First-principles data

shorted parallel-plate capacitor made of (0001)-oriented WZ Al$_{0.86}$Sc$_{0.14}$N and (111)-oriented, vanadium-terminated VN electrodes, thickness: 8 cation planes, alloy ordering: zigzag chains of the minority cation, electrodes: B1 VN strained to the film, model: abrupt, single-domain, interface: the one P points to | r2SCAN+rVV10 (remark: not checked against measurements) | areal density of contacts from the film's Sc to the electrode's V: 9.9 per nm² | shortest length of contacts from the film's Sc to the electrode's V: 2.74 Å | mean length of contacts from the film's Sc to the electrode's V: 3.49 Å
fluorine-passivated Si$_{0.5}$Ge$_{0.5}$(100)-2×1 surface with a single F bonded to every dimer atom, etch step (*Si)GeF3 + *Ge-F → *Si + *Ge + GeF4(g) (GeF4 leaving, with a neighbour's F; once the site has reacted with 2 F2), at the Ge that starts bonded to F at 1.70, F at 1.76, F at 1.76, F at 2.27 and Si at 2.37 Å, whose 2.37 Å bond breaks, 1.22 nm² cell | RPBE//r2SCAN+rVV10 (remark: r2SCAN+rVV10 missed its lab check on barriers; a higher saddle may lie on the way; may include the relief of strain in an etched pit; one random arrangement of the alloy; the saddle covers only a later part of the step; the saddle covers only part of the step) | reverse barrier (from the adsorbed products): 0.76 eV
gaseous NiH(dmamp), name: (1-dimethylamino-2-methyl-2-propoxo)hydridonickel | ωB97M-V//ωB97X-D3(BJ) (remark: not checked against measurements; spin-contaminated) | vertical ionization energy: 8.47 eV
amorphous InGaZnO4 of low density (4.75 g/cm³), Zn atom (neighbours O at 1.89, 1.90, 2.03 and 2.04 Å; nearest metal In at 2.87 Å; 7.02 Å from the defect) at an O vacancy holding one H (charge 0; as H on metal; the missing O was bonded to 1 In, 1 Ga and 1 Zn; nearest metals In at 2.1 Å, Zn at 2.1 Å, Ga at 3.0 Å, Ga at 3.5 Å and Zn at 3.7 Å) | LAK on r2SCAN geometries (remark: a learned potential made the glass; this form is never the stable one in HSE06) | net s spin on the atom (in its PAW sphere): 0.001 electrons | net p spin on the atom (in its PAW sphere): 0.002 electrons | net d spin on the atom (in its PAW sphere): 0.004 electrons
wurtzite aluminum nitride [P6$_3$mc], Ca incorporated on the Al sublattice adjacent to Zn incorporated on the Al sublattice, charge 0, spin 1, about C1 symmetry, nucleus: Al with 4 N at 1.86 to 1.88 Å, 5.32 Å from the atom with the most spin | r2SCAN on HSE06 geometries (remark: the isotropic part lacks core polarization) | isotropic ²⁷Al hyperfine coupling a: -11.8 MHz | axial ²⁷Al hyperfine coupling b (A∥ = a + 2b): 0.25 MHz
(101) surface of α-cristobalite SiO$_2$ with 4.9 Q³ silanols per nm², reaction O-W(NtBu)2(NMe2)* + H → O-W(NtBu)2* + HNMe2 (ligand's removal by a hydrogen atom; following O-H* + W(NtBu)2(NMe2)2 → O-W(NtBu)2(NMe2)* + HNMe2; the grafted W is bonded to one O of the surface), calculated in a cell of 1.63 square nanometers | r2SCAN+rVV10 | highest occupied level of the slab (before the step, relative to vacuum): -5.59 eV | lowest unoccupied level of the slab (before the step, relative to vacuum): -1.38 eV | change in the cell's outward dipole (at the transition state, from the surface before the step): 0.12 e Å
interstitial H in amorphous In-W-O with an In/W atomic ratio of 14/1, 156-atom model no. 2, E$_F$ = E$_{CBM}$, chemical potential from ½H$_2$ | HSE06 (remark: a learned potential made the glass; the activation energy is too high, to judge by measurements on In-Ga-Zn oxides) | lowest formation energy plus long-range migration barrier (charge +1): -0.07 eV
aminated monoclinic HfO2(001), with 3.8 bridging NH2 and 3.8 bridging OH per nm², then modified (added HF: 5.7 per nm²), recoil ejection of F from the surface, kick along the outward normal to the F atom, which has 1 F-Hf bond to the surface and lies 2.32 Å below the highest atom, 1.06 nm² cell at 0 K | HSE06 on r2SCAN geometries (remark: not checked against measurements) | frozen-atom removal energy (to take neutral F far away with every atom frozen): 7.14 eV
gas-phase dissociative ionization e⁻ + GeCl3(hfac) → GeCl3⁺ + hfac + 2 e⁻, hfac: hexafluoroacetylacetonato | PBE0-D3(BJ)//ωB97X-D3(BJ) (remark: not checked against measurements) | thermochemical threshold energy at 0 K: 11.33 eV
hafnon (hafnium silicate), B incorporated on the Si sublattice adjacent to a Si-on-Hf antisite defect, lowest formation energy configuration for each q | HSE06 (remark: the supercell may bias an open shell's anisotropy; not checked against measurements) | lowest principal value of the elastic dipole (positive if it expands the crystal) (charge -2, Fermi level at the valence band top): -7.9 eV | middle principal value of the elastic dipole (positive if it expands the crystal) (charge -2, Fermi level at the valence band top): -2.4 eV | highest principal value of the elastic dipole (positive if it expands the crystal) (charge -2, Fermi level at the valence band top): 0.8 eV
C [Fd-3m], Zn on C's site, charge -1, spin 1/2, about C3v symmetry, nucleus: C with 4 C at 1.49 to 1.56 Å, 1.49 Å from the atom with the most spin, mean of 3 alike | HSE06 | isotropic ¹³C hyperfine coupling a: -16.3 MHz | axial ¹³C hyperfine coupling b (A∥ = a + 2b): 1.47 MHz | net spin on the atom (in its Voronoi cell): 0.002 electrons | net s spin on the atom (in its PAW sphere): -0.002 electrons | net p spin on the atom (in its PAW sphere): -0.006 electrons
zinc-blende GaP [F-43m], N on P's site next to S on P's site, charge +1, Cs symmetry | HSE06 at r2SCAN's lattice | mean distance from N to 4 Ga neighbours (for the defect's N, 64-site cell, one k-point): 2.060 Å
extra H atom at an interstitial site near the amorphous Al$_2$O$_3$/amorphous Si$_3$N$_4$ interface, d = 0.5 Å from interface 2 into a-Al$_2$O$_3$, bonding: 1 O (q = +1), 2 Al (q = -1) | TASK (remark: one site in one model; shallow levels aren't counted; its depth differs with its charge) | stable charge with the Fermi level at the VBM of amorphous Si3N4: 1 e | stable charge with the Fermi level at the CBM of amorphous Si3N4: -1 e
gas-phase oxidative addition MoHCp(CO)2 + CH3OH → MoH2(CH3O)Cp(CO)2 | ωB97M-V//ωB97X-D3(BJ) (remark: this method missed its lab check on activation energies) | activation enthalpy at 298 K (from separated reactants, singlet path): 16.1 kJ/mol
Al$_{0.5}$Ga$_{0.5}$N(0001) with H covering the rest of the surface, reaction NH2* + H* → NH3(g) (recombinative desorption) at two neighbouring top atoms (Ga-NH2 and Ga-H), 3/4 of top-layer atoms capped by H, 1.02 nm² supercell | r2SCAN+rVV10 (remark: one random arrangement of the alloy; the surface rearranged as it relaxed) | N-H distance at the transition state (a bond that the reaction forms): 1.43 Å | Ga-H distance at the transition state (a bond that the reaction breaks): 1.80 Å | Ga-N distance at the transition state (a bond that the reaction breaks): 1.92 Å | lower bound on the transition state's imaginary frequency: 1175 cm-1
amorphous indium zinc oxide with an atomic In:Zn ratio of 1:5, In atom (bonded to 5 O; to 6 O without the defect; 2.64 Å from the defect) at an O vacancy holding one H (charge +1; as H on metal; the missing O was bonded to 1 In and 3 Zn; nearest metals Zn at 2.0 Å, Zn at 2.2 Å, In at 2.6 Å, Zn at 2.7 Å and Zn at 3.2 Å) | r2SCAN (remark: such values missed their lab check, which had only other elements; a learned potential made the glass) | quadrupole coupling C_Q of ¹¹⁵In: 285 MHz | field-gradient asymmetry η: 0.34
ditantalum nitride [P-31m], interstitial P (P$_\text{i}$) diffusion, at the energy minimum P displaces one N atom and sits on its lattice site | PBEsol on rescaled r2SCAN geometries (remark: not checked against measurements; the lowest interstitial has a host atom off its site, which may take a high barrier to reach; in the undisturbed crystal it would dissolve less, bind to vacancies more strongly and perhaps move faster; reaching this path from the most stable site may cost more) | migration barrier for diffusion in three dimensions (without zero-point energy): 3.29 eV | migration barrier for diffusion in three dimensions (with zero-point energy from r2SCAN): 3.28 eV
exit-channel complex of the gas-phase HfF$_4$ + Ga(CH$_3$)$_3$ → Hf(CH$_3$)F$_3$ + Ga(CH$_3$)$_2$F ligand exchange, 2S+1 = 1 | PW6B95-D3(BJ)//ωB97X-D3(BJ) (remark: not checked against measurements) | enthalpy at 298 K relative to the separated reactants: -62.5 kJ/mol
amorphous In-Ga-Zn-O (In:Ga:Zn = 1:4:1), O atom (bonded to 1 In and 2 Ga at 1.84 to 2.09 Å), undefected host, quenched structure no. 4 | LAK on r2SCAN geometries (remark: such values missed their lab check; a learned potential made the glass) | quadrupole coupling C_Q of ¹⁷O: 4.94 MHz
bixbyite yttrium oxide, Mn incorporated on the Y sublattice, 6-coordinate Y site, mean Y–O bond length 2.28 Å, spin-only moments 4 μB (charge 0) and 5 μB (charge -1) | r2SCAN (remark: this method missed its lab check) | transition level above valence band (0/-1): 2.39 eV | transition level below conduction band (0/-1): 2.29 eV
amorphous indium gallium oxide with an atomic In:Ga ratio of 2:1, O atom (bonded to 2 In and 1 Ga; 3.29 Å from the defect) at an O vacancy holding one H (charge -1; as H on metal; the missing O was bonded to 2 In and 1 Ga; nearest metals In at 1.6 Å, Ga at 1.8 Å, In at 2.2 Å, In at 3.5 Å and In at 3.5 Å) | r2SCAN (remark: not checked against measurements; a learned potential made the glass; it may ionize in a larger cell; metals trap two of the electrons, and in HSE06 such forms are almost never as stable as charge +1; without the cell's charged background, about 0.2 eV higher per unit of positive charge; with the core hole its sign may differ) | initial-state O 1s binding-energy shift (relative to its element's mean in the defect-free film): -0.29 eV | initial-state O 1s binding-energy shift (relative to the same atom without the defect): -0.03 eV
Co [P63/mmc], step along [1-210] (that of faces tilted towards (10-10)) on the (10-11) surface, unreconstructed, terrace ending in a close pair of planes, one layer high, from the vicinal (40-43) surface with terraces 17.0 Å wide, second lowest-energy edge termination in PBEsol, whose least coordinated atom is Co with 6 neighbours, for the Co atom with 10 neighbours within 2.92 Å | PBEsol | outward displacement from the bulk site (normal to the vicinal surface): 0.09 Å | mean change in its bond lengths from the bulk: 0.2 % | centre of its occupied d states (relative to the Fermi level): -2.12 eV | atomic magnetic moment: 1.70 μB
tantalum nitride [P-6m2], V_N–Cl complex, Cl adjacent to 6 Ta and 8 N | r2SCAN (remark: not checked against measurements; the small cell strains the interstitial, raising its energy) | binding energy of interstitial Cl to the vacancy (positive if they attract, without zero-point energy): 8.56 eV | binding energy of interstitial Cl to the vacancy (positive if they attract, with zero-point energy): 8.56 eV
gaseous MgCl(NEt2), name: chloro(diethylamido)magnesium | binary-encounter-Bethe (BEB) theory on G0W0 levels//ωB97X-D3(BJ) (remark: not checked against measurements) | total electron-impact ionization cross section at 8 eV: 0.0128 Å² | total electron-impact ionization cross section at 10 eV: 0.426 Å² | total electron-impact ionization cross section at 12 eV: 1.09 Å² | total electron-impact ionization cross section at 15 eV: 3.50 Å² | total electron-impact ionization cross section at 20 eV: 8.22 Å² | total electron-impact ionization cross section at 30 eV: 14.8 Å²